Relaxed structures from a DFT study of these cases:
- H2 adsorbed on a full inhibitor layer of acetic acid (bound by AcOH → C2H3O2* + ½ H2; 7.2 per nm²) on bare Pt(111)
- the reaction C2H3O2* + H2 → AcOH + H* at a full inhibitor layer of acetic acid (bound by AcOH → C2H3O2* + ½ H2; 7.2 per nm²) on bare Pt(111)

They can include metastable forms and reference structures, such as a clean host or a free molecule. Learned potentials proposed many of the starting structures, and made any amorphous part.

A slab (C24H36O24Pt100), relaxed in r2SCAN+rVV10 with the first 50 atoms held:
184
Lattice="13.878 0 0 -6.939 12.0187 0 0 0 27.5" pbc="T T F"
Pt 0 1.602 6
Pt 2.776 1.602 6
Pt 5.551 1.602 6
Pt 8.327 1.602 6
Pt 11.102 1.602 6
Pt -1.388 4.006 6
Pt 1.388 4.006 6
Pt 4.163 4.006 6
Pt 6.939 4.006 6
Pt 9.715 4.006 6
Pt -2.776 6.41 6
Pt 0 6.41 6
Pt 2.776 6.41 6
Pt 5.551 6.41 6
Pt 8.327 6.41 6
Pt -4.163 8.814 6
Pt -1.388 8.814 6
Pt 1.388 8.814 6
Pt 4.163 8.814 6
Pt 6.939 8.814 6
Pt -5.551 11.217 6
Pt -2.776 11.217 6
Pt 0 11.217 6
Pt 2.776 11.217 6
Pt 5.551 11.217 6
Pt 1.388 0.801 8.266
Pt 4.163 0.801 8.266
Pt 6.939 0.801 8.266
Pt 9.715 0.801 8.266
Pt 12.49 0.801 8.266
Pt 0 3.205 8.266
Pt 2.776 3.205 8.266
Pt 5.551 3.205 8.266
Pt 8.327 3.205 8.266
Pt 11.102 3.205 8.266
Pt -1.388 5.609 8.266
Pt 1.388 5.609 8.266
Pt 4.163 5.609 8.266
Pt 6.939 5.609 8.266
Pt 9.715 5.609 8.266
Pt -2.776 8.012 8.266
Pt 0 8.012 8.266
Pt 2.776 8.012 8.266
Pt 5.551 8.012 8.266
Pt 8.327 8.012 8.266
Pt -4.163 10.416 8.266
Pt -1.388 10.416 8.266
Pt 1.388 10.416 8.266
Pt 4.163 10.416 8.266
Pt 6.939 10.416 8.266
Pt 0.01 0.035 10.515
Pt 5.559 0.004 10.533
Pt 11.128 0.001 10.548
Pt -1.374 2.401 10.509
Pt 1.427 2.404 10.515
Pt 4.17 2.439 10.511
Pt 6.93 2.389 10.543
Pt 9.695 2.391 10.54
Pt -0.038 4.798 10.546
Pt 2.751 4.828 10.547
Pt 5.558 4.807 10.516
Pt 8.31 4.819 10.509
Pt 11.079 4.784 10.542
Pt -1.415 7.234 10.505
Pt 1.332 7.194 10.517
Pt 6.902 7.205 10.508
Pt 9.711 7.182 10.495
Pt -2.773 9.629 10.464
Pt 2.762 9.596 10.508
Pt 5.548 9.614 10.548
Pt 8.291 9.632 10.481
Pt -4.152 12.012 10.542
Pt 1.421 11.997 10.517
Pt 4.131 7.222 10.55
Pt 0.008 9.624 10.562
Pt -4.203 8.823 12.674
Pt 2.789 1.638 12.796
Pt 5.508 1.618 12.8
Pt 8.279 1.555 12.808
Pt 11.084 1.575 12.793
Pt 0.022 1.654 12.806
Pt -1.526 3.97 12.826
Pt 1.31 4.037 12.794
Pt 6.889 4.018 12.797
Pt 9.598 3.986 12.799
Pt 4.117 4.071 12.803
Pt -2.873 6.424 12.794
Pt -0.152 6.389 12.806
Pt 2.651 6.44 12.807
Pt 5.471 6.426 12.808
Pt 8.273 6.449 12.783
Pt -1.452 8.836 12.793
Pt 1.32 8.814 12.816
Pt 4.133 8.824 12.815
Pt 6.91 8.806 12.797
Pt -5.54 11.225 12.789
Pt -2.812 11.195 12.797
Pt -0.014 11.219 12.814
Pt 2.803 11.192 12.794
Pt 5.613 11.243 12.811
O 11.13 1.712 14.849
O 1.292 3.9 14.847
O 8.219 1.327 14.889
O 3.049 1.584 14.878
O 5.312 1.602 14.883
O 0.276 1.876 14.937
O -1.725 3.733 14.946
O 7.113 4.015 14.889
O 9.376 4.034 14.878
O 4.215 4.287 14.888
O -0.436 6.329 14.895
O 5.339 6.258 14.893
O -2.703 6.416 14.868
O 2.466 6.595 14.879
O 8.279 6.69 14.878
O 1.347 8.567 14.903
O 7.11 8.627 14.893
O -1.616 9.002 14.895
O 4.147 9.068 14.899
O -2.782 10.942 14.89
O 3.018 11.034 14.872
O -5.685 11.208 14.861
O 5.927 11.31 14.899
O 0.15 11.379 14.897
C 7.688 0.326 15.442
C 4.178 1.557 15.433
C 11.587 2.723 15.446
C 0.842 2.883 15.44
C 8.247 4.058 15.435
C 4.747 5.288 15.439
C -1.577 6.357 15.431
C 1.853 7.544 15.439
C 7.744 7.685 15.435
C -2.244 9.945 15.442
C 3.639 10.092 15.433
C 7.07 11.274 15.43
C 7.782 0.295 16.943
C 4.18 1.476 16.935
C 11.449 2.662 16.944
C 0.988 2.938 16.938
C 8.253 4.133 16.938
C 4.661 5.317 16.941
C -1.595 6.329 16.935
C 1.741 7.436 16.936
C 7.906 7.783 16.93
C -2.392 9.849 16.939
C 3.761 10.209 16.929
C 7.097 11.297 16.934
H 8.813 0.494 17.236
H 10.469 2.258 17.191
H 1.969 3.344 17.18
H 3.63 5.129 17.239
H 1.375 6.44 17.184
H 8.428 8.713 17.162
H -2.893 8.911 17.18
H 4.128 11.207 17.166
H 13.389 0.076 17.295
H 4.974 0.809 17.263
H 3.217 1.125 17.296
H 12.207 1.981 17.334
H 4.374 2.472 17.338
H 8.063 3.135 17.337
H 0.231 3.616 17.335
H 5.29 4.523 17.346
H 9.218 4.484 17.294
H 7.46 4.796 17.275
H -0.947 5.528 17.288
H -2.61 6.19 17.301
H 4.994 6.279 17.325
H 8.472 6.938 17.314
H -1.194 7.273 17.306
H 1.07 8.198 17.326
H 4.438 9.451 17.318
H 6.703 10.351 17.304
H -2.969 10.685 17.326
H 0.522 11.348 17.328
H -5.763 11.438 17.292
H 7.148 1.082 17.353
H 0.862 1.955 17.384
H 11.581 3.643 17.393
H 2.732 7.557 17.376
H 6.922 7.824 17.4
H -1.403 9.828 17.399
H 2.775 10.09 17.378

A slab (C24H38O24Pt100), relaxed in r2SCAN+rVV10 with the first 50 atoms held:
186
Lattice="13.878 0 0 -6.939 12.0187 0 0 0 27.5" pbc="T T F"
Pt 0 1.602 6
Pt 2.776 1.602 6
Pt 5.551 1.602 6
Pt 8.327 1.602 6
Pt 11.102 1.602 6
Pt -1.388 4.006 6
Pt 1.388 4.006 6
Pt 4.163 4.006 6
Pt 6.939 4.006 6
Pt 9.715 4.006 6
Pt -2.776 6.41 6
Pt 0 6.41 6
Pt 2.776 6.41 6
Pt 5.551 6.41 6
Pt 8.327 6.41 6
Pt -4.163 8.814 6
Pt -1.388 8.814 6
Pt 1.388 8.814 6
Pt 4.163 8.814 6
Pt 6.939 8.814 6
Pt -5.551 11.217 6
Pt -2.776 11.217 6
Pt 0 11.217 6
Pt 2.776 11.217 6
Pt 5.551 11.217 6
Pt 1.388 0.801 8.266
Pt 4.163 0.801 8.266
Pt 6.939 0.801 8.266
Pt 9.715 0.801 8.266
Pt 12.49 0.801 8.266
Pt 0 3.205 8.266
Pt 2.776 3.205 8.266
Pt 5.551 3.205 8.266
Pt 8.327 3.205 8.266
Pt 11.102 3.205 8.266
Pt -1.388 5.609 8.266
Pt 1.388 5.609 8.266
Pt 4.163 5.609 8.266
Pt 6.939 5.609 8.266
Pt 9.715 5.609 8.266
Pt -2.776 8.012 8.266
Pt 0 8.012 8.266
Pt 2.776 8.012 8.266
Pt 5.551 8.012 8.266
Pt 8.327 8.012 8.266
Pt -4.163 10.416 8.266
Pt -1.388 10.416 8.266
Pt 1.388 10.416 8.266
Pt 4.163 10.416 8.266
Pt 6.939 10.416 8.266
Pt 0.015 0.021 10.505
Pt -1.377 2.396 10.506
Pt 1.423 2.401 10.514
Pt 4.168 2.437 10.509
Pt 6.931 2.387 10.537
Pt 9.696 2.394 10.537
Pt -0.041 4.795 10.544
Pt 2.746 4.827 10.547
Pt 5.557 4.802 10.518
Pt 8.312 4.829 10.507
Pt 11.073 4.796 10.536
Pt -1.415 7.233 10.509
Pt 1.332 7.195 10.514
Pt 4.127 7.222 10.546
Pt 6.895 7.202 10.509
Pt 9.702 7.21 10.524
Pt -2.799 9.614 10.49
Pt -0.002 9.622 10.548
Pt 2.762 9.598 10.503
Pt 5.557 9.612 10.541
Pt 8.316 9.608 10.513
Pt -4.154 12.012 10.547
Pt -1.385 12.015 10.522
Pt 1.42 11.995 10.513
Pt 4.19 12.017 10.547
Pt 8.28 1.549 12.801
Pt 2.793 1.637 12.797
Pt 5.515 1.616 12.794
Pt 11.073 1.573 12.792
Pt 0.008 1.659 12.805
Pt -1.525 3.954 12.823
Pt 1.304 4.029 12.793
Pt 6.871 4.005 12.804
Pt 9.584 3.972 12.797
Pt 4.103 4.06 12.805
Pt -2.864 6.371 12.79
Pt -0.156 6.376 12.807
Pt 2.632 6.425 12.809
Pt 5.439 6.409 12.805
Pt 8.239 6.407 12.789
Pt -4.221 8.81 12.797
Pt -1.426 8.831 12.786
Pt 1.328 8.807 12.807
Pt 4.113 8.813 12.811
Pt 6.865 8.792 12.794
Pt -2.791 11.213 12.797
Pt 0 11.215 12.804
Pt 2.806 11.191 12.792
Pt 5.606 11.243 12.81
Pt -5.555 11.26 12.78
H -3.994 8.413 14.437
H -4.41 9.206 14.442
O 11.131 1.704 14.848
O 1.293 3.9 14.845
O 8.234 1.334 14.882
O 3.064 1.583 14.88
O 5.328 1.614 14.879
O 0.286 1.872 14.946
O -1.726 3.725 14.95
O 7.107 3.984 14.901
O 9.372 4.021 14.872
O 4.192 4.272 14.893
O 5.302 6.248 14.894
O -0.442 6.319 14.909
O -2.707 6.421 14.871
O 2.455 6.594 14.884
O 8.16 6.646 14.907
O 1.347 8.571 14.898
O 7.004 8.592 14.891
O -1.532 9.025 14.89
O 4.139 9.066 14.898
O -2.687 10.971 14.908
O 3.023 11.038 14.872
O -5.686 11.196 14.856
O 5.93 11.317 14.908
O 0.174 11.383 14.894
C 7.702 0.336 15.438
C 4.196 1.574 15.431
C 11.593 2.711 15.448
C 0.853 2.88 15.443
C 8.245 4.012 15.438
C 4.709 5.28 15.443
C -1.582 6.357 15.441
C 1.845 7.547 15.439
C 3.638 10.092 15.433
C 7.071 11.269 15.435
C 7.551 7.605 15.453
C -2.109 9.993 15.453
C 7.793 0.317 16.94
C 4.198 1.535 16.935
C 11.487 2.638 16.948
C 1.02 2.941 16.939
C 8.294 4.013 16.941
C 4.6 5.328 16.943
C -1.613 6.333 16.945
C 1.726 7.443 16.936
C 3.762 10.207 16.929
C 7.117 11.283 16.938
C 7.527 7.62 16.959
C -2.171 9.922 16.957
H 8.84 0.423 17.224
H 10.615 2.048 17.22
H 2.014 3.325 17.162
H 3.572 5.107 17.228
H 1.35 6.451 17.185
H -2.849 9.11 17.233
H 4.141 11.199 17.169
H 13.383 0.032 17.317
H 5.075 1.003 17.294
H 3.286 1.065 17.299
H 7.242 1.168 17.34
H 12.374 2.133 17.331
H 4.238 2.561 17.304
H 8.591 3.018 17.273
H 0.289 3.643 17.342
H 9.049 4.722 17.277
H -0.992 5.512 17.303
H -2.635 6.22 17.302
H 4.894 6.306 17.318
H -1.191 7.264 17.322
H 6.586 8.045 17.305
H 1.058 8.212 17.32
H 8.342 8.256 17.315
H 4.43 9.441 17.318
H 6.768 10.318 17.306
H 0.451 11.409 17.342
H -5.744 11.458 17.283
H 0.88 1.965 17.395
H 11.429 3.633 17.384
H 7.323 4.255 17.364
H 5.249 4.564 17.372
H 7.661 6.618 17.357
H 2.714 7.559 17.382
H -1.184 9.68 17.351
H 2.775 10.096 17.379
H -2.537 10.853 17.379

A slab (C24H38O24Pt100), relaxed in r2SCAN+rVV10 with the first 50 atoms held:
186
Lattice="13.878 0 0 -6.939 12.0187 0 0 0 27.5" pbc="T T F"
Pt 0 1.602 6
Pt 2.776 1.602 6
Pt 5.551 1.602 6
Pt 8.327 1.602 6
Pt 11.102 1.602 6
Pt -1.388 4.006 6
Pt 1.388 4.006 6
Pt 4.163 4.006 6
Pt 6.939 4.006 6
Pt 9.715 4.006 6
Pt -2.776 6.41 6
Pt 0 6.41 6
Pt 2.776 6.41 6
Pt 5.551 6.41 6
Pt 8.327 6.41 6
Pt -4.163 8.814 6
Pt -1.388 8.814 6
Pt 1.388 8.814 6
Pt 4.163 8.814 6
Pt 6.939 8.814 6
Pt -5.551 11.217 6
Pt -2.776 11.217 6
Pt 0 11.217 6
Pt 2.776 11.217 6
Pt 5.551 11.217 6
Pt 1.388 0.801 8.266
Pt 4.163 0.801 8.266
Pt 6.939 0.801 8.266
Pt 9.715 0.801 8.266
Pt 12.49 0.801 8.266
Pt 0 3.205 8.266
Pt 2.776 3.205 8.266
Pt 5.551 3.205 8.266
Pt 8.327 3.205 8.266
Pt 11.102 3.205 8.266
Pt -1.388 5.609 8.266
Pt 1.388 5.609 8.266
Pt 4.163 5.609 8.266
Pt 6.939 5.609 8.266
Pt 9.715 5.609 8.266
Pt -2.776 8.012 8.266
Pt 0 8.012 8.266
Pt 2.776 8.012 8.266
Pt 5.551 8.012 8.266
Pt 8.327 8.012 8.266
Pt -4.163 10.416 8.266
Pt -1.388 10.416 8.266
Pt 1.388 10.416 8.266
Pt 4.163 10.416 8.266
Pt 6.939 10.416 8.266
Pt 0.008 0.034 10.516
Pt 5.558 0.003 10.533
Pt 11.127 0.001 10.548
Pt -1.374 2.401 10.509
Pt 1.426 2.403 10.515
Pt 4.169 2.438 10.511
Pt 6.93 2.388 10.543
Pt 9.695 2.39 10.54
Pt -0.036 4.798 10.546
Pt 2.751 4.827 10.548
Pt 5.557 4.805 10.516
Pt 8.31 4.818 10.509
Pt 11.081 4.783 10.542
Pt -1.414 7.234 10.505
Pt 1.334 7.194 10.516
Pt 6.902 7.204 10.507
Pt 9.712 7.18 10.495
Pt -2.774 9.627 10.464
Pt 2.762 9.595 10.507
Pt 5.547 9.612 10.548
Pt 8.29 9.63 10.481
Pt -4.153 12.011 10.542
Pt 1.42 11.996 10.517
Pt 4.131 7.221 10.551
Pt 0.008 9.623 10.563
Pt -4.207 8.819 12.674
Pt 8.273 1.548 12.808
Pt 0.02 1.648 12.807
Pt 2.788 1.634 12.796
Pt 5.505 1.611 12.8
Pt 11.08 1.571 12.793
Pt -1.53 3.964 12.826
Pt 1.307 4.032 12.794
Pt 6.886 4.012 12.799
Pt 9.594 3.98 12.799
Pt 4.115 4.067 12.804
Pt -2.877 6.42 12.794
Pt -0.157 6.381 12.807
Pt 2.646 6.435 12.807
Pt 5.467 6.422 12.808
Pt 8.269 6.443 12.781
Pt -1.456 8.828 12.794
Pt 1.315 8.807 12.816
Pt 4.129 8.819 12.816
Pt 6.906 8.801 12.796
Pt -5.544 11.22 12.789
Pt -2.815 11.19 12.797
Pt -0.016 11.21 12.816
Pt 2.8 11.189 12.794
Pt 5.609 11.24 12.81
O 11.128 1.708 14.849
O 1.292 3.894 14.847
O 8.216 1.323 14.889
O 3.047 1.578 14.878
O 5.31 1.597 14.883
O 0.274 1.871 14.937
O -1.727 3.728 14.947
O 7.112 4.011 14.891
O 9.375 4.031 14.877
O 4.214 4.282 14.889
O -0.439 6.323 14.897
O 5.338 6.254 14.893
O -2.706 6.41 14.867
O 2.463 6.59 14.88
O 8.278 6.687 14.875
O 1.344 8.561 14.903
O 7.106 8.622 14.892
O -1.618 8.998 14.895
O 4.143 9.064 14.899
O -2.785 10.936 14.89
O 3.014 11.03 14.872
O -5.689 11.203 14.861
O 5.923 11.304 14.899
O 0.147 11.375 14.899
C 7.685 0.324 15.443
C 4.176 1.553 15.433
C 11.584 2.719 15.447
C 0.84 2.877 15.44
C 8.246 4.057 15.435
C 4.746 5.283 15.439
C -1.581 6.351 15.432
C 1.849 7.538 15.44
C 7.744 7.681 15.434
C -2.247 9.94 15.443
C 3.635 10.088 15.434
C 7.066 11.268 15.429
C 7.777 0.296 16.944
C 4.178 1.472 16.935
C 11.444 2.658 16.945
C 0.985 2.934 16.938
C 8.258 4.138 16.937
C 4.662 5.312 16.941
C -1.602 6.323 16.936
C 1.736 7.429 16.936
C 7.912 7.78 16.928
C -2.395 9.843 16.939
C 3.756 10.203 16.929
C 7.093 11.291 16.933
H 8.809 0.489 17.238
H 10.464 2.253 17.19
H 1.966 3.338 17.181
H 3.63 5.125 17.239
H 1.364 6.435 17.183
H 8.428 8.713 17.158
H -2.903 8.908 17.178
H 4.125 11.199 17.169
H 13.382 0.068 17.295
H 4.97 0.803 17.263
H 3.214 1.123 17.296
H 12.202 1.978 17.337
H 4.375 2.467 17.338
H 8.078 3.14 17.343
H 0.228 3.614 17.333
H 5.288 4.516 17.345
H 9.222 4.498 17.287
H 7.462 4.798 17.276
H -0.954 5.523 17.291
H -2.619 6.18 17.298
H 4.997 6.273 17.327
H 8.485 6.939 17.308
H -1.206 7.267 17.309
H 1.068 8.194 17.326
H 4.43 9.442 17.318
H 6.701 10.343 17.304
H -2.966 10.682 17.327
H -5.768 11.434 17.293
H 0.511 11.351 17.332
H 7.147 1.087 17.351
H 0.856 1.952 17.386
H 11.573 3.64 17.395
H 2.727 7.545 17.378
H 6.93 7.814 17.403
H -1.406 9.814 17.399
H 2.769 10.084 17.377
H 9.601 5.606 19.785
H 9.851 6.304 19.758

A slab (C24H36O24Pt100), relaxed in r2SCAN+rVV10 with the first 50 atoms held:
184
Lattice="13.878 0 0 -6.939 12.0187 0 0 0 27.5" pbc="T T F"
Pt 0 1.602 6
Pt 2.776 1.602 6
Pt 5.551 1.602 6
Pt 8.327 1.602 6
Pt 11.102 1.602 6
Pt -1.388 4.006 6
Pt 1.388 4.006 6
Pt 4.163 4.006 6
Pt 6.939 4.006 6
Pt 9.715 4.006 6
Pt -2.776 6.41 6
Pt 0 6.41 6
Pt 2.776 6.41 6
Pt 5.551 6.41 6
Pt 8.327 6.41 6
Pt -4.163 8.814 6
Pt -1.388 8.814 6
Pt 1.388 8.814 6
Pt 4.163 8.814 6
Pt 6.939 8.814 6
Pt -5.551 11.217 6
Pt -2.776 11.217 6
Pt 0 11.217 6
Pt 2.776 11.217 6
Pt 5.551 11.217 6
Pt 1.388 0.801 8.266
Pt 4.163 0.801 8.266
Pt 6.939 0.801 8.266
Pt 9.715 0.801 8.266
Pt 12.49 0.801 8.266
Pt 0 3.205 8.266
Pt 2.776 3.205 8.266
Pt 5.551 3.205 8.266
Pt 8.327 3.205 8.266
Pt 11.102 3.205 8.266
Pt -1.388 5.609 8.266
Pt 1.388 5.609 8.266
Pt 4.163 5.609 8.266
Pt 6.939 5.609 8.266
Pt 9.715 5.609 8.266
Pt -2.776 8.012 8.266
Pt 0 8.012 8.266
Pt 2.776 8.012 8.266
Pt 5.551 8.012 8.266
Pt 8.327 8.012 8.266
Pt -4.163 10.416 8.266
Pt -1.388 10.416 8.266
Pt 1.388 10.416 8.266
Pt 4.163 10.416 8.266
Pt 6.939 10.416 8.266
Pt 0.008 0.034 10.515
Pt 5.556 0.001 10.534
Pt 11.126 0 10.547
Pt -1.374 2.4 10.509
Pt 1.427 2.403 10.516
Pt 4.169 2.437 10.512
Pt 6.929 2.387 10.542
Pt 9.694 2.39 10.541
Pt -0.036 4.797 10.546
Pt 2.752 4.827 10.548
Pt 5.557 4.805 10.515
Pt 8.31 4.818 10.51
Pt 11.081 4.781 10.542
Pt -1.413 7.232 10.505
Pt 1.334 7.193 10.516
Pt 6.902 7.203 10.507
Pt 9.712 7.18 10.494
Pt -2.775 9.626 10.463
Pt 2.761 9.595 10.508
Pt 5.547 9.612 10.549
Pt 8.29 9.631 10.48
Pt -4.155 12.011 10.542
Pt 1.418 11.995 10.517
Pt 4.131 7.22 10.551
Pt 0.006 9.622 10.564
Pt -4.207 8.819 12.671
Pt 8.274 1.547 12.808
Pt 0.019 1.647 12.807
Pt 2.787 1.634 12.798
Pt 5.505 1.61 12.798
Pt 11.08 1.569 12.793
Pt -1.532 3.961 12.826
Pt 1.307 4.03 12.794
Pt 6.886 4.011 12.797
Pt 9.593 3.978 12.801
Pt 4.114 4.068 12.804
Pt -2.877 6.418 12.793
Pt -0.158 6.378 12.806
Pt 2.646 6.434 12.807
Pt 5.469 6.421 12.807
Pt 8.27 6.442 12.781
Pt -1.454 8.828 12.794
Pt 1.315 8.805 12.817
Pt 4.129 8.818 12.817
Pt 6.905 8.8 12.797
Pt -5.543 11.22 12.789
Pt -2.813 11.189 12.797
Pt -0.013 11.207 12.817
Pt 2.801 11.187 12.794
Pt 5.61 11.237 12.809
O 11.126 1.707 14.85
O 1.293 3.894 14.847
O 8.213 1.324 14.889
O 3.05 1.575 14.881
O 5.313 1.596 14.88
O 0.274 1.871 14.937
O -1.726 3.725 14.948
O 7.11 4.013 14.888
O 9.373 4.032 14.882
O 4.218 4.28 14.888
O -0.438 6.32 14.897
O 5.339 6.254 14.891
O -2.705 6.408 14.866
O 2.465 6.588 14.881
O 8.289 6.692 14.875
O 1.343 8.558 14.904
O 7.113 8.624 14.892
O -1.619 8.993 14.893
O 4.141 9.064 14.9
O -2.792 10.927 14.891
O 3.01 11.029 14.872
O -5.692 11.204 14.862
O 5.92 11.305 14.896
O 0.144 11.375 14.901
C 7.68 0.326 15.444
C 4.181 1.548 15.433
C 11.583 2.717 15.447
C 0.84 2.878 15.441
C 8.243 4.063 15.437
C 4.751 5.281 15.438
C -1.581 6.349 15.431
C 1.85 7.536 15.441
C 7.763 7.692 15.432
C -2.25 9.933 15.443
C 3.631 10.088 15.434
C 7.062 11.27 15.429
C 7.767 0.304 16.946
C 4.192 1.453 16.934
C 11.44 2.657 16.945
C 0.983 2.935 16.938
C 8.241 4.163 16.938
C 4.672 5.307 16.94
C -1.601 6.324 16.935
C 1.738 7.427 16.937
C 7.955 7.804 16.923
C -2.394 9.834 16.939
C 3.748 10.202 16.93
C 7.084 11.296 16.933
H 8.412 8.77 17.144
H 8.798 0.498 17.242
H 4.929 0.713 17.24
H 10.448 2.277 17.185
H 1.969 3.327 17.181
H 3.638 5.139 17.24
H 1.366 6.433 17.185
H -2.903 8.9 17.181
H 4.122 11.197 17.171
H 13.387 0.086 17.289
H 7.136 1.099 17.347
H 3.209 1.181 17.307
H 12.178 1.956 17.337
H 4.487 2.42 17.345
H 0.237 3.628 17.331
H 5.285 4.499 17.34
H 9.221 4.465 17.3
H 7.486 4.881 17.251
H -0.943 5.534 17.293
H -2.615 6.172 17.298
H 5.025 6.261 17.327
H 8.589 7.001 17.29
H -1.216 7.275 17.304
H 1.068 8.192 17.326
H 4.417 9.438 17.321
H 6.675 10.357 17.305
H -2.964 10.672 17.331
H -5.775 11.424 17.295
H 0.499 11.362 17.337
H 0.841 1.956 17.387
H 7.984 3.188 17.356
H 11.592 3.634 17.397
H 2.728 7.544 17.379
H 6.983 7.773 17.418
H -1.404 9.805 17.398
H 2.759 10.09 17.375

A slab (C22H34O22Pt100), relaxed in r2SCAN+rVV10 with the first 50 atoms held:
178
Lattice="13.878 0 0 -6.939 12.0187 0 0 0 27.5" pbc="T T F"
Pt 0 1.602 6
Pt 2.776 1.602 6
Pt 5.551 1.602 6
Pt 8.327 1.602 6
Pt 11.102 1.602 6
Pt -1.388 4.006 6
Pt 1.388 4.006 6
Pt 4.163 4.006 6
Pt 6.939 4.006 6
Pt 9.715 4.006 6
Pt -2.776 6.41 6
Pt 0 6.41 6
Pt 2.776 6.41 6
Pt 5.551 6.41 6
Pt 8.327 6.41 6
Pt -4.163 8.814 6
Pt -1.388 8.814 6
Pt 1.388 8.814 6
Pt 4.163 8.814 6
Pt 6.939 8.814 6
Pt -5.551 11.217 6
Pt -2.776 11.217 6
Pt 0 11.217 6
Pt 2.776 11.217 6
Pt 5.551 11.217 6
Pt 1.388 0.801 8.266
Pt 4.163 0.801 8.266
Pt 6.939 0.801 8.266
Pt 9.715 0.801 8.266
Pt 12.49 0.801 8.266
Pt 0 3.205 8.266
Pt 2.776 3.205 8.266
Pt 5.551 3.205 8.266
Pt 8.327 3.205 8.266
Pt 11.102 3.205 8.266
Pt -1.388 5.609 8.266
Pt 1.388 5.609 8.266
Pt 4.163 5.609 8.266
Pt 6.939 5.609 8.266
Pt 9.715 5.609 8.266
Pt -2.776 8.012 8.266
Pt 0 8.012 8.266
Pt 2.776 8.012 8.266
Pt 5.551 8.012 8.266
Pt 8.327 8.012 8.266
Pt -4.163 10.416 8.266
Pt -1.388 10.416 8.266
Pt 1.388 10.416 8.266
Pt 4.163 10.416 8.266
Pt 6.939 10.416 8.266
Pt 0.015 0.026 10.517
Pt 2.763 0.003 10.509
Pt 5.574 0 10.498
Pt -1.376 2.402 10.508
Pt 1.424 2.412 10.516
Pt 4.177 2.432 10.508
Pt 6.939 2.389 10.546
Pt 9.697 2.394 10.548
Pt 2.759 4.829 10.547
Pt 5.564 4.806 10.514
Pt 8.314 4.834 10.511
Pt -1.413 7.202 10.481
Pt 1.337 7.196 10.511
Pt 6.907 7.207 10.522
Pt 9.706 7.212 10.54
Pt -2.793 9.611 10.459
Pt 0.019 9.628 10.531
Pt 2.776 9.599 10.511
Pt 8.32 9.611 10.527
Pt 1.434 11.998 10.527
Pt 11.138 0.001 10.555
Pt -0.035 4.794 10.555
Pt 11.068 4.796 10.55
Pt 4.14 7.224 10.55
Pt 5.567 9.612 10.55
Pt -1.428 8.841 12.734
Pt -2.756 11.192 12.729
Pt 8.298 1.538 12.819
Pt 2.817 1.607 12.783
Pt 5.528 1.59 12.795
Pt 11.1 1.588 12.798
Pt 0.041 1.652 12.802
Pt -1.496 3.988 12.824
Pt 1.325 4.039 12.793
Pt 6.907 3.996 12.792
Pt 9.62 4.011 12.802
Pt 4.127 4.051 12.793
Pt -0.14 6.413 12.81
Pt 2.671 6.44 12.8
Pt 5.493 6.415 12.811
Pt -2.85 6.458 12.814
Pt 8.297 6.463 12.812
Pt 1.326 8.809 12.808
Pt 4.158 8.826 12.815
Pt 6.949 8.807 12.82
Pt -4.134 8.867 12.837
Pt -5.501 11.226 12.798
Pt -0.023 11.184 12.812
Pt 2.816 11.193 12.798
Pt 5.639 11.242 12.816
H -3.976 8.979 14.37
O 1.329 3.902 14.84
O 8.206 1.276 14.898
O 3.056 1.484 14.876
O 5.316 1.516 14.888
O 11.159 1.744 14.856
O 0.294 1.888 14.94
O -1.706 3.773 14.935
O 7.116 3.97 14.881
O 9.379 4.025 14.882
O 4.225 4.229 14.867
O 5.332 6.21 14.902
O -0.425 6.393 14.927
O -2.687 6.499 14.886
O 2.487 6.599 14.87
O 8.22 6.654 14.905
O 1.36 8.567 14.905
O 7.063 8.602 14.91
O 4.162 9.071 14.896
O 3.034 11.037 14.87
O -5.659 11.217 14.874
O 0.128 11.328 14.889
O 5.952 11.315 14.902
C 7.666 0.273 15.44
C 4.184 1.423 15.432
C 11.615 2.761 15.444
C 0.872 2.889 15.439
C 8.247 4.011 15.435
C 4.758 5.222 15.434
C 1.877 7.546 15.436
C 3.656 10.096 15.431
C 7.094 11.282 15.438
C -1.565 6.448 15.459
C 7.664 7.64 15.459
C 7.735 0.231 16.942
C 4.191 1.162 16.915
C 11.501 2.714 16.944
C 1.039 2.953 16.934
C 8.251 4.019 16.938
C 4.674 5.207 16.935
C 1.786 7.436 16.934
C 3.781 10.215 16.926
C 7.116 11.304 16.942
C -1.611 6.504 16.964
C 7.763 7.706 16.96
H 4.655 0.187 17.081
H 10.549 2.262 17.215
H 2.054 3.281 17.155
H 3.621 5.237 17.215
H 1.43 6.437 17.186
H 8.491 8.479 17.218
H 4.146 11.214 17.161
H 13.379 0.058 17.304
H 8.752 0.458 17.259
H 7.064 0.992 17.345
H 3.179 1.156 17.311
H 12.302 2.082 17.33
H 8.257 2.983 17.282
H 0.347 3.701 17.327
H 5.097 4.274 17.307
H 7.355 4.507 17.315
H 9.145 4.517 17.307
H -2.612 6.26 17.315
H -1.36 7.518 17.279
H 1.115 8.191 17.337
H 4.46 9.459 17.314
H 6.757 10.343 17.308
H 0.493 11.271 17.308
H -5.75 11.476 17.303
H 4.793 1.915 17.424
H 0.84 1.991 17.399
H 11.591 3.709 17.374
H -0.874 5.824 17.388
H 5.197 6.059 17.366
H 8.093 6.755 17.369
H 2.782 7.562 17.36
H 6.799 7.991 17.38
H 2.796 10.094 17.378
